Calculated properties

tetragonal AgCuAl2 (space group I-4m2)
functional: PBEsol
(ρλ)_ab: 7.514 10⁻¹⁶ Ω m²

rhombohedral BaInCu2 (space group R3m)
functional: r2SCAN
(ρλ)_ab: 14.72 10⁻¹⁶ Ω m²
ρλ along the c-axis: 59.39 10⁻¹⁶ Ω m²

Sr2Al3Ge (space group R-3m)
functional: PBEsol
(ρλ)_ab: 16.47 10⁻¹⁶ Ω m²
ρλ along the c-axis: 17.08 10⁻¹⁶ Ω m²
ν_VRH: 0.197
aggregate compressional wave velocity VP: 5.112 km s⁻¹
vt (polycrystal): 3.140 km s⁻¹
Debye characteristic temperature from elastic data: 366.4 K

bcc elemental tantalum, +2.4% [111] uniaxial strain
functional: PBEsol
(ρλ)_ab: 4.177 10⁻¹⁶ Ω m²
ρλ along the c-axis: 4.057 10⁻¹⁶ Ω m²
strain energy Es: 5.681 meV per atom
uniaxial stress (tension positive): 4.428 GPa

columbium (Nb), -1.5% [001] uniaxial strain
functional: BLYP
(ρλ)_ab: 4.017 10⁻¹⁶ Ω m²
ρλ along the c-axis: 3.942 10⁻¹⁶ Ω m²
strain energy Es: 1.819 meV per atom
uniaxial stress (tension positive): -1.687 GPa

hexagonal Ca3Zn (space group P-6m2)
functional: PBEsol
(ρλ)_ab: 24.34 10⁻¹⁶ Ω m²
ρλ along the c-axis: 15.38 10⁻¹⁶ Ω m²
ν_VRH: 0.343
aggregate compressional wave velocity VP: 3.654 km s⁻¹
vt (polycrystal): 1.786 km s⁻¹
Debye characteristic temperature from elastic data: 184.2 K

BaZnCuSi (space group R3m)
functional: r2SCAN
(ρλ)_ab: 12.41 10⁻¹⁶ Ω m²
ρλ along the c-axis: 31.53 10⁻¹⁶ Ω m²

tetragonal ScTiIrGa (space group P4mm)
functional: r2SCAN
(ρλ)_ab: 17.42 10⁻¹⁶ Ω m²
ρλ along the c-axis: 8.062 10⁻¹⁶ Ω m²

tetragonal Zr4AuGe (space group I422)
functional: PBEsol
(ρλ)_ab: 14.22 10⁻¹⁶ Ω m²
ρλ along the c-axis: 12.02 10⁻¹⁶ Ω m²
ν_VRH: 0.349
aggregate compressional wave velocity VP: 4.605 km s⁻¹
vt (polycrystal): 2.219 km s⁻¹
Debye characteristic temperature from elastic data: 273.4 K

hcp aluminium (space group P63/mmc)
functional: LDA
(ρλ)_ab: 4.864 10⁻¹⁶ Ω m²
ρλ along the c-axis: 4.397 10⁻¹⁶ Ω m²
energy relative to fcc: 37.24 meV per atom

MgScPt2Ga2 (space group P-3m1)
functional: PBEsol
(ρλ)_ab: 10.10 10⁻¹⁶ Ω m²
ρλ along the c-axis: 10.09 10⁻¹⁶ Ω m²
ν_VRH: 0.341
aggregate compressional wave velocity VP: 4.260 km s⁻¹
vt (polycrystal): 2.092 km s⁻¹
Debye characteristic temperature from elastic data: 275.5 K

titanium(III) nitride (TiN), under biaxial strain of +2.4% in the (111) plane
functional: PBEsol
(ρλ)_ab: 6.237 10⁻¹⁶ Ω m²
ρλ along the c-axis: 5.792 10⁻¹⁶ Ω m²
strain energy Es: 18.74 meV per atom
average of the two in-plane principal stresses (tension taken as positive): 13.12 GPa

tetragonal Ir2RhCu (space group I-4m2), at the lattice parameters of Ir2RhPt
functional: PBEsol
(ρλ)_ab: 5.548 10⁻¹⁶ Ω m²
ρλ along the c-axis: 11.96 10⁻¹⁶ Ω m²

tetragonal ZnSc3Ru2 (space group P4/mmm)
functional: PBEsol
(ρλ)_ab: 8.527 10⁻¹⁶ Ω m²
ρλ along the c-axis: 9.566 10⁻¹⁶ Ω m²
ν_VRH: 0.313
aggregate compressional wave velocity VP: 5.270 km s⁻¹
vt (polycrystal): 2.748 km s⁻¹
Debye characteristic temperature from elastic data: 358.6 K

tetragonal Rh2CuAl (space group P4/mmm)
functional: r2SCAN+rVV10
(ρλ)_ab: 8.611 10⁻¹⁶ Ω m²
ρλ along the c-axis: 7.035 10⁻¹⁶ Ω m²

tetragonal Sc2Zn (space group I4/mmm), at the lattice parameters of Hf2Zn
functional: r2SCAN
(ρλ)_ab: 21.18 10⁻¹⁶ Ω m²
ρλ along the c-axis: 13.76 10⁻¹⁶ Ω m²